Simulation summary

## bare (111)-oriented copper surface, surface Cu atom (bonded to 9 Cu, and to C and Fe of the adsorbate; level with the adsorbate-free surface's top heavy atom; one of 2 alike) beside reacted Fe(CO)5 (split into C4FeO4 (on Cu) and CO (on Cu)), coverage 1.14 per nm²
RPBE ΔSCF on r2SCAN+rVV10 geometries results
remark: its lab check passed, but had no case like this; other products may be lower
BE(Cu 2p3/2) relative to the Fermi edge with single-line experimental calibration: 932.96 eV
Cu 2p3/2 core-level shift with respect to the substrate line: 0.15 eV